Q: What does r²SCAN give for As replacing Ge in FeGe2 (I4/mcm) (site fraction 1/16)?
A: The lattice constant a is 5.930 Å, the lattice constant c is 4.930 Å, the mean distance from the doped site to its 15 nearest neighbours is 2.926 Å and the change in volume per atom is 0.432 %.

Q: What does r²SCAN give for Ga4Cu3La2Ge (P-4m2)?
A: The lattice constant a is 4.251 Å and the lattice constant c is 10.33 Å.

Task: estimate the r²SCAN result for As replacing Si (site 3 of 3) in Ti13Si3 (Pmm2) (site fraction 1/6).
Answer: lattice constant a 4.522 Å, lattice constant b 6.079 Å, lattice constant c 9.301 Å, mean distance from the doped site to its 12 nearest neighbours 2.841 Å and change in volume per atom 0.468 %

Task: estimate the r²SCAN result for Cl replacing Se (site 2 of 2) in Y5SbSe4 (C2/m) (site fraction 1/20).
Answer: lattice constant a 7.187 Å, lattice constant b 20.61 Å, lattice constant c 4.149 Å, mean distance from the doped site to its 6 nearest neighbours 3.083 Å and change in volume per atom 0.060 %